Crystal; Symmetry; System; Method; Remark; Enthalpy of formation [eV atom⁻¹]
Sr2SnIrO6; C2/m; -; MACE-MPA-0 (machine-learned potential); -; -2.02
BaPtCdGa2; I-4m2; -; vdW-DF2; doubtful: it relaxed to a cell whose proportions differ from the given one's by over 8%; -0.54
TiRuNi3Al3; Amm2; -; MS0; doubtful: it includes the strain energy of another functional's geometry; -0.70
Mg2HfGeO6; R3; R3 ordered phase, 23% dissimilar pairs; AM05; doubtful: it includes the strain energy of another functional's geometry; -2.54
CaPd6Bi; Amm2; -; SevenNet-l3i5 (machine-learned potential); -; -0.40
InScGe2O7; C2; -; revTPSS; doubtful: it includes the strain energy of another functional's geometry; -2.11
Hf6VSb2; P-62m; -; MACE-MPA-0 (machine-learned potential); -; -0.33
SnHg2Zn2S5; C2221; -; r2SCAN+D3(BJ); doubtful: it includes the strain energy of another functional's geometry; -0.48
Mo3Pt5; P4/mmm; -; DFT (PBEsol); -; -0.34
Mg4Ta2Pd3Pt3; P4/mmm; -; optPBE-vdW; -; -0.70
Pb2GaNbO6; Fm-3m; -; RPA@r2SCAN; -; -2.04
Pb2SnZnS4; P4/mmm; -; PET-MAD-S 1.6 (machine-learned potential); -; -0.53